First-principles data

According to MS-B86bl, a (110) slab of Al2CoRh in Fm-3m (d_slab = 12.3 Å) (remark: doubtful: it includes the strain energy of another functional's geometry) has a γ_surf of 2.16 J/m². According to hybrid DFT (HSE06), the (001) surface of Sc3Hf4Zr4 in Immm (17.4 Å film) has a theoretical E_g of 0.00 eV. At the DFT (PBEsol) level, Nb replacing Mo (Nb_{Mo}) (site 2 of 3) in Ga2Mo3TiC2 in P3m1 (substituted fraction x = 1/12) shows a cell parameter a of 3.034 Å, a cell parameter along the c axis of 13.12 Å, a ⟨d⟩ from the doped site to its 3 NNs of 2.142 Å and a change in cell volume per atom of 0.580 %. According to HSE06+D3(BJ), Zn2SbPI2 in Pm has a theoretical E_g of 0.75 eV. At the BLYP level, Ni2SeTe2 in P-1 shows a near-Fermi-level density of states (DOS, window half-width ≈ 0.2 eV) of 0.667 states/eV per atom. At the DFT (r2SCAN) level, S replacing Te (S_{Te}) (next to 3 Cr and 1 Mn) in Mn3Cr3Te8 in R-3m (substituted fraction x = 1/16) shows a substitution energy of -0.62 eV. According to optB88-vdW, the (100) surface of Cs2CdAsH in P21/m (7.2 Å film) (remark: doubtful: it includes the strain energy of another functional's geometry) has a γ_surf of 0.23 J/m². According to r2SCAN+rVV10, a (10-10) slab of Al2GaNi4Y in R-3m (d_slab = 3.5 Å) has a near-Fermi-level density of states (DOS, window half-width ≈ 0.2 eV) of 0.675 states/eV per atom.